First-principles data

A Co_Cr center in Rb2CrH5 (P4/mmm) (1 out of 4) was studied in vdW-DF2 (remark: not the ground state), where its substitution energy equals 0.13 eV.